Compound & Symmetry & Case & Functional & Remark & Defect formation energy [eV] \\
\hline
ordered In$_{0.25}$Al$_{0.75}$N & Pm & neutral N vacancy (V$_{N}$) (site 6 of 8), 32-atom cell, from the pure elements & DFT-HSE06 & doubtful: it includes the strain energy of another functional's geometry & 5.08 \\
ordered Ge$_{0.125}$Si$_{0.875}$ & P2/c & neutral Ge self-interstitial (Ge$_{i}$), 32-atom cell, Si-rich & MS0 & doubtful: it includes the strain energy of another functional's geometry & 4.10 \\
InCuAg$_{4}$ & P4/mmm & neutral Cu vacancy (V$_{Cu}$), 24-atom cell, from the pure elements & optPBE-vdW & doubtful: it includes the strain energy of another functional's geometry & 0.24 \\
Sc$_{8}$Ge$_{3}$BiTe$_{4}$ & R$\bar{3}$m & neutral Sc vacancy (V$_{Sc}$) (next to 1 Bi, 2 Ge and 3 Te), 32-atom cell, from the pure elements & PET-OMAD-S (machine-learned potential) & - & 3.39 \\
Pd$_{3}$NdS$_{4}$ & Pm$\bar{3}$n & neutral H at an interstitial site (H$_{i}$), 32-atom cell, from the pure elements & DFT-r2SCAN & doubtful: it includes the strain energy of another functional's geometry & 0.61 \\
Al$_{2}$Si$_{2}$O$_{7}$ & P2$_{1}$/c & neutral Al vacancy (V$_{Al}$), 44-atom cell, from the pure elements & DFT-r2SCAN & - & 13.37 \\
Mo$_{2}$WSe$_{2}$Te$_{4}$ & P$\bar{6}$m2 & neutral Mo antisite on the W site (Mo$_{W}$), 36-atom cell, from the pure elements & MACE-MPA-0 (machine-learned potential) & doubtful: it includes the strain energy of another functional's geometry & -0.32 \\
TiMo3S6Se2 & Pm & neutral Ti-on-Mo antisite (site 3 of 3), 24-atom cell, from the pure elements & vdW-DF-C09 & doubtful: it includes the strain energy of another functional's geometry & -0.39 \\
Ga8P7As & P1 & neutral Ga vacancy (site 2 of 8), 32-atom cell, from the pure elements & r2SCAN+D4 & doubtful: it includes the strain energy of another functional's geometry & 4.79 \\
AgPdPt$_{2}$Sc$_{4}$ & R$\bar{3}$m & neutral Pt antisite on the Sc site (Pt$_{Sc}$) (14-fold site), 32-atom cell, from the pure elements & PET-OMat-S (machine-learned potential) & - & 0.28 \\
HgCa$_{2}$Br$_{6}$ & C2/m & neutral Hg self-interstitial (Hg$_{i}$), 27-atom cell, from the pure elements & PET-OMat-S+D3(BJ) (machine-learned potential) & - & 0.91 \\
AlGaSSe$_{2}$ & Cc & neutral Al antisite on the Ga site (Al$_{Ga}$), 30-atom cell, from the pure elements & DFT-HSE06 & - & -0.81 \\
GaAgBr$_{2}$I$_{2}$ & P1 & neutral Ag antisite on the I site (Ag$_{I}$) (site 2 of 2), 30-atom cell, from the pure elements & DFT-HSE06 & - & 1.87 \\
antarcticite (CaH$_{12}$O$_{6}$Cl$_{2}$) & - & neutral O vacancy (V$_{O}$) (4-fold site), 42-atom cell, from the pure elements & DFT (LDA) & doubtful: it includes the strain energy of another functional's geometry & 3.98 \\
HgPdLa & P31m & neutral Hg vacancy (V$_{Hg}$), 27-atom cell, from the pure elements & DFT-PBEsol & - & 1.84 \\
AlInPAs & P1 & neutral Al vacancy (V$_{Al}$) (next to 3 As and 1 P), 32-atom cell, from the pure elements & DFT (LDA) & doubtful: it includes the strain energy of another functional's geometry & 4.21 \\
Pd$_{3}$Sb$_{2}$S$_{2}$ & I2$_{1}$3 & neutral Pd antisite on the Sb site (Pd$_{Sb}$), 28-atom cell, from the pure elements & PET-OMAD-S (machine-learned potential) & doubtful: this method may have relaxed the cell to another structure than the given one & 1.03 \\
half-Heusler SnPtMg & - & neutral Mg vacancy (V$_{Mg}$), 24-atom cell, from the pure elements & mBEEF & doubtful: it includes the strain energy of another functional's geometry & 2.53 \\
PdCo7Si2Ge2 & Pm & neutral Ge vacancy (site 2 of 2), 24-atom cell, from the pure elements & PET-OMat-S (machine-learned potential) & - & 2.40 \\
PtHf$_{3}$Se$_{8}$ & P$\bar{3}$m1 & neutral Hf self-interstitial (Hf$_{i}$), 36-atom cell, from the pure elements & rev-vdW-DF2 & doubtful: it includes the strain energy of another functional's geometry & -0.51 \\
IrAsTe & P213 & neutral As vacancy, 48-atom cell, from the pure elements & MACE-MPA-0 (machine-learned potential) & - & 3.38 \\
Sn$_{6}$Sb$_{2}$TeSe$_{3}$ & P$\bar{1}$ & neutral Sb self-interstitial (Sb$_{i}$), 36-atom cell, from the pure elements & DFT-r2SCAN & doubtful & 1.00 \\
GaAl2N2As & P3m1 & neutral N-on-As antisite (site 2 of 2), 48-atom cell, from the pure elements & DFT-HSE06 & doubtful: it includes the strain energy of another functional's geometry & -1.67 \\
TiZr$_{2}$S$_{6}$ & P$\bar{3}$m1 & neutral Zr vacancy (V$_{Zr}$), 36-atom cell, from the pure elements & DFT-r2SCAN & doubtful: it includes the strain energy of another functional's geometry & 9.95 \\